At the optPBE-vdW level, monoclinic Pt2PdTeSe5 in Cm, monoclinic shows an enthalpy of formation of -0.33 eV atom⁻¹.
According to HSE06 hybrid DFT, cubic WMn4Al in F-43m, cubic (remark: doubtful) has an enthalpy of formation of 0.44 eV atom⁻¹.
According to MACE-MPA-0 (machine-learned potential), cubic LiMgPtAs in F-43m, cubic has an enthalpy of formation of -0.57 eV atom⁻¹.
According to SevenNet-0 (machine-learned potential), rhombohedral MgGa2SnO6 in R3, rhombohedral has an enthalpy of formation of -1.98 eV atom⁻¹.
At the DFT-LDA level, monoclinic Ta2TiVC3 in Cm, monoclinic (remark: doubtful: it includes the strain energy of another functional's geometry) shows an enthalpy of formation of -0.74 eV atom⁻¹.
According to DFT (PBEsol), orthorhombic Cu7AuIn in Imm2, orthorhombic has an enthalpy of formation of -0.01 eV atom⁻¹.
At the PET-MAD-S 1.6 (machine-learned potential) level, CuGaCl4 in I-4 shows an enthalpy of formation of -1.12 eV atom⁻¹.
At the RPA@PBEsol level, cubic AlMo2Mn in F-43m, cubic (remark: not the ground state; doubtful: it includes the strain energy of another functional's geometry) shows an enthalpy of formation of -0.03 eV atom⁻¹.
According to MACE-MPA-0 (machine-learned potential), Mn3P in Cmcm (remark: not the ground state) has an enthalpy of formation of -0.39 eV atom⁻¹.
At the WC level, cubic TiPtGe in P-43m, cubic (remark: doubtful: it includes the strain energy of another functional's geometry) shows an enthalpy of formation of -0.55 eV atom⁻¹.
According to RPA@PBEsol, orthorhombic TiWMoCo in Imm2, orthorhombic (remark: doubtful: it includes the strain energy of another functional's geometry) has an enthalpy of formation of 0.04 eV atom⁻¹.
At the AM05 level, rhombohedral LaTlSeTe in R3m, rhombohedral shows an enthalpy of formation of -1.28 eV atom⁻¹.